Crystal, Symmetry, System, Functional, Result
h-boron nitride, P63/mmc, +1% uniaxial strain along [11-20], rev-vdW-DF2, strain energy per atom 2.257 meV per atom; uniaxial stress σ (positive in tension) 8.128 GPa
InGaSbAs, R3m, -, GGA-PBEsol, density 5.542 g cm⁻³; mean NN distance 2.590 angstrom; unit-cell parameter a 4.336 angstrom; lattice constant c 84.20 angstrom; mean bond length between the As site and its 4 nearest neighbours 2.593 angstrom
Cu2Cl3, R-3c, -, DFT-LDA, electronic DOS in a window of about ±0.2 eV centered on the Fermi energy 0.925 states/eV per atom; spin polarization ratio near the Fermi energy -28.73 %; maximum site-projected spin moment 0.233 μ_B
CsTlAs2F12, P-1, -, PET-MAD-S 1.6 (machine-learned potential), isotropic shear modulus μ (Hill approximation) 8.54 GPa; modulus of elasticity (Hill average) 22.19 GPa; polycrystalline Poisson's ratio ν (Hill average) 0.299; longitudinal acoustic velocity (polycrystalline average) 2.539 km/s; v_t (polycrystal) 1.359 km/s; elastic Debye temperature θ_D 179.1 K